{"compound": "trigonal Ba3CaRu2O9 (barium calcium ruthenium oxide)", "space_group": "P-3m1, No. 164", "method": "HSE06", "D(E) averaged from about 0.4 eV below to about 0.4 eV above EF [states/eV per atom]": 0.407}
{"compound": "hexagonal La-Ir-Al compound LaIr2Al3", "space_group": "P6/mmm, No. 191", "system": "substitutional Sr on the La site (Sr_La), sublattice concentration 1/6", "method": "r²SCAN-L", "D(E) averaged from about 0.4 eV below to about 0.4 eV above EF [states/eV per atom]": 0.579}
{"compound": "Ru3Co3Ni2Al4", "space_group": "P2/m", "method": "LDA", "D(E) averaged from about 0.4 eV below to about 0.4 eV above EF [states/eV per atom]": 1.046, "spin polarisation near the Fermi level [%]": -4.50, "max. atomic spin moment ms [Bohr magnetons]": 0.432}
{"compound": "tetragonal Mg-La-Pt compound Mg2LaPt2", "space_group": "P4/mmm, No. 123", "system": "neutral La-on-Mg antisite defect (La_Mg), 30-atom supercell", "method": "HSE12s", "D(E) averaged from about 0.4 eV below to about 0.4 eV above EF [states/eV per atom]": 0.485}
{"compound": "Sc3ZrSb2", "space_group": "P-4m2", "system": "neutral Sb-on-Sc antisite (5-fold site), 24-atom cell", "method": "r²SCAN", "D(E) averaged from about 0.4 eV below to about 0.4 eV above EF [states/eV per atom]": 0.796}
{"compound": "hexagonal La-Ni-Cu compound LaNi4Cu", "space_group": "P-6m2, No. 187", "system": "neutral vacancy on the Cu sublattice (V_Cu), 36-atom supercell", "method": "GGA-PBEsol", "D(E) averaged from about 0.4 eV below to about 0.4 eV above EF [states/eV per atom]": 1.037, "spin polarisation near the Fermi level [%]": -15.10, "max. atomic spin moment ms [Bohr magnetons]": 0.171}
{"compound": "Ti6PtGe2", "space_group": "P-62m", "method": "r²SCAN", "D(E) averaged from about 0.4 eV below to about 0.4 eV above EF [states/eV per atom]": 0.925}
{"compound": "rhombohedral Al8C3N4", "space_group": "R-3m, No. 166", "system": "substitutional Fe on the Al site (Fe_Al) (next to 1 C and 3 N), sublattice concentration 1/24", "method": "GGA-PBEsol", "D(E) averaged from about 0.4 eV below to about 0.4 eV above EF [states/eV per atom]": 0.120, "spin polarisation near the Fermi level [%]": 26.28, "total magnetic moment per cell [Bohr magnetons]": 4.744, "max. atomic spin moment ms [Bohr magnetons]": 3.367}
{"compound": "tetragonal Hf-Cu-Ga compound Hf4CuGa", "space_group": "P4/mcc, No. 124", "system": "neutral vacancy on the Cu sublattice (V_Cu), 24-atom supercell", "method": "HSE06", "D(E) averaged from about 0.4 eV below to about 0.4 eV above EF [states/eV per atom]": 0.783}
{"compound": "monoclinic MgHf4S8 (magnesium hafnium sulfide)", "space_group": "C2/m, No. 12", "system": "neutral Mg-on-Hf antisite defect (Mg_Hf) (site 1 of 2), 26-atom supercell", "method": "LDA", "D(E) averaged from about 0.4 eV below to about 0.4 eV above EF [states/eV per atom]": 0.280}
{"compound": "monoclinic Ca-Al compound Ca5Al4", "space_group": "C2/m, No. 12", "system": "substitutional Cd on the Al site (Cd_Al) (next to 1 Al), sublattice concentration 1/16", "method": "SG4", "D(E) averaged from about 0.4 eV below to about 0.4 eV above EF [states/eV per atom]": 0.753}
{"compound": "rhombohedral Al-Fe compound Al2Fe25", "space_group": "R-3m, No. 166", "system": "long dopant–dopant distance", "method": "GGA-PBEsol", "remark": "doubtful", "D(E) averaged from about 0.4 eV below to about 0.4 eV above EF [states/eV per atom]": 1.283, "spin polarisation near the Fermi level [%]": 2.12, "total magnetic moment per cell [Bohr magnetons]": 15.79, "max. atomic spin moment ms [Bohr magnetons]": 1.726}
{"compound": "4H-NbSe2", "space_group": "P-6m2", "system": "Te substituting for Se (site 1 of 4), 12.5% Te", "method": "GFN1-xTB (tight binding)", "D(E) averaged from about 0.4 eV below to about 0.4 eV above EF [states/eV per atom]": 1.153}
{"compound": "orthorhombic Pt-Pd-Al compound PtPd2Al", "space_group": "Fmmm, No. 69", "method": "OFR2", "D(E) averaged from about 0.4 eV below to about 0.4 eV above EF [states/eV per atom]": 0.587}
{"compound": "tetragonal Ti-Ag compound Ti2Ag", "space_group": "I4/mmm, No. 139", "system": "substitutional Ga on the Ti site (Ga_Ti), sublattice concentration 1/18", "method": "r²SCAN+SOC", "D(E) averaged from about 0.4 eV below to about 0.4 eV above EF [states/eV per atom]": 0.696}
{"compound": "orthorhombic Ti-Au-Zn compound TiAu2Zn2", "space_group": "Cmcm, No. 63", "system": "neutral Ti-on-Au antisite defect (Ti_Au) (next to 2 Au, 2 Ti and 8 Zn), 30-atom supercell", "method": "LDA", "D(E) averaged from about 0.4 eV below to about 0.4 eV above EF [states/eV per atom]": 0.609}
{"compound": "tetragonal Hf-In-Al compound Hf9In2Al", "space_group": "P4/mmm, No. 123", "method": "HSE06", "D(E) averaged from about 0.4 eV below to about 0.4 eV above EF [states/eV per atom]": 0.658}
{"compound": "orthorhombic Mo3ReS4Se4", "space_group": "Imm2, No. 44", "method": "r²SCAN", "D(E) averaged from about 0.4 eV below to about 0.4 eV above EF [states/eV per atom]": 0.228}
{"compound": "Mn4As6S3", "space_group": "R3m", "system": "P substituting for As (site 2 of 4), 1 in 12", "method": "rMS-RPBEl", "remark": "doubtful: the average over energy may be far from the value at the Fermi level itself, and can even change the other way", "D(E) averaged from about 0.4 eV below to about 0.4 eV above EF [states/eV per atom]": 0.179}
{"compound": "trigonal Ir3Si2 (iridium silicide)", "space_group": "P-3m1, No. 164", "system": "substitutional Cu on the Ir site (Cu_Ir) (11-fold site), sublattice concentration 1/18", "method": "LDA", "D(E) averaged from about 0.4 eV below to about 0.4 eV above EF [states/eV per atom]": 0.235}
{"compound": "monoclinic In5N2PAs2", "space_group": "Cm, No. 8", "system": "neutral vacancy on the As sublattice (V_As) (site 1 of 2), 30-atom supercell", "method": "r²SCAN", "D(E) averaged from about 0.4 eV below to about 0.4 eV above EF [states/eV per atom]": 0.136}
{"compound": "CoTi2Si2", "space_group": "P4/mbm", "method": "HSE12s", "D(E) averaged from about 0.4 eV below to about 0.4 eV above EF [states/eV per atom]": 0.319}
{"compound": "tetragonal Cu2InBi2Se2O4", "space_group": "I4/mmm, No. 139", "system": "substitutional Ge on the In site (Ge_In), sublattice concentration 1/4", "method": "LDA", "D(E) averaged from about 0.4 eV below to about 0.4 eV above EF [states/eV per atom]": 0.248}
{"compound": "tetragonal Ru-Rh-Ga compound RuRhGa2", "space_group": "P4/mmm, No. 123", "system": "substitutional Au on the Rh site (Au_Rh), sublattice concentration 1/8", "method": "GGA-PBEsol", "D(E) averaged from about 0.4 eV below to about 0.4 eV above EF [states/eV per atom]": 0.347}
{"compound": "Nb3In", "space_group": "Pm-3n", "system": "Cr substituting for Nb, 1 in 24", "method": "r²SCAN", "D(E) averaged from about 0.4 eV below to about 0.4 eV above EF [states/eV per atom]": 1.109, "spin polarisation near the Fermi level [%]": -3.18, "max. atomic spin moment ms [Bohr magnetons]": 3.193}
{"compound": "orthorhombic W3GeSi5", "space_group": "Fmm2, No. 42", "method": "optB86b-vdW", "D(E) averaged from about 0.4 eV below to about 0.4 eV above EF [states/eV per atom]": 0.143}
{"compound": "monoclinic Hf2TiTaS2Te5Se", "space_group": "Pm, No. 6", "method": "HSE06+D3(BJ)", "D(E) averaged from about 0.4 eV below to about 0.4 eV above EF [states/eV per atom]": 0.345}
{"compound": "trigonal Zr2S3 (zirconium sulfide)", "space_group": "P-31c, No. 163", "system": "neutral S self-interstitial (S_i), 40-atom supercell", "method": "r²SCAN", "D(E) averaged from about 0.4 eV below to about 0.4 eV above EF [states/eV per atom]": 0.415}
{"compound": "trigonal Y-Ni-Sn compound YNiSn", "space_group": "P31m, No. 157", "system": "substitutional As on the Sn site (As_Sn), sublattice concentration 1/9", "method": "r²SCAN+rVV10+SOC", "D(E) averaged from about 0.4 eV below to about 0.4 eV above EF [states/eV per atom]": 0.397}
{"compound": "tetragonal AuCu2GaS4 (gold copper gallium sulfide)", "space_group": "I-42m, No. 121", "system": "neutral S self-interstitial (S_i), 32-atom supercell", "method": "GGA-PBEsol", "D(E) averaged from about 0.4 eV below to about 0.4 eV above EF [states/eV per atom]": 0.507}
{"compound": "Sc3S4", "space_group": "P-1", "system": "Te substituting for S (5-fold site), 1 in 16", "method": "GGA-PBEsol", "D(E) averaged from about 0.4 eV below to about 0.4 eV above EF [states/eV per atom]": 0.303}
{"compound": "cubic Sc-Hf-Al compound ScHfAl4", "space_group": "F-43m, No. 216", "system": "neutral vacancy on the Hf sublattice (V_Hf), 48-atom supercell", "method": "LDA", "D(E) averaged from about 0.4 eV below to about 0.4 eV above EF [states/eV per atom]": 0.463}